Simulation summary

| Crystal | Symmetry | System | Method | Result |
|---|---|---|---|---|
| Ti-Ag compound TiAg | No. 187 | - | PBEsol | density of states within about 0.2 eV of the Fermi energy 1.289 states/eV per atom; mean magnitude of the group velocity on the Fermi surface 2.693 10⁵ m/s |
| Ca-Y-Al compound CaYAl₈ | No. 65 | uniaxial strain ε = -1.2% along [010] | PBE | density of states within about 0.2 eV of the Fermi energy 0.552 states/eV per atom; energy difference ΔE with respect to the unstrained lattice 0.714 meV per atom; tension-positive uniaxial stress -0.723 GPa |
| Li-Zr-Ni-In compound LiZr₂NiIn | No. 65 | biaxially strained by +1% in the (001) plane, cell otherwise fixed | PBE | density of states within about 0.2 eV of the Fermi energy 0.870 states/eV per atom; energy difference ΔE with respect to the unstrained lattice 1.472 meV per atom; average in-plane stress (tensile positive) 1.417 GPa |
| Ti-Ta compound TiTa | No. 65 | - | WC | density of states within about 0.2 eV of the Fermi energy 1.712 states/eV per atom; mean magnitude of the group velocity on the Fermi surface 3.680 10⁵ m/s |
| Ge₂SSe₃ | - | nanosheet | LDA | density of states within about 0.2 eV of the Fermi energy 0.227 states/eV per atom |
| InB3Sb4 | R3m | - | LDA | density of states within about 0.2 eV of the Fermi energy 0.301 states/eV per atom |
| CdHgO₂ (cadmium mercury oxide) | No. 123 | - | LDA | density of states within about 0.2 eV of the Fermi energy 0.169 states/eV per atom; mean magnitude of the group velocity on the Fermi surface 3.727 10⁵ m/s |
| rhodium | - | at a pressure of 12 GPa | LDA | density of states within about 0.2 eV of the Fermi energy 1.150 states/eV per atom; mean magnitude of the group velocity on the Fermi surface 6.722 10⁵ m/s |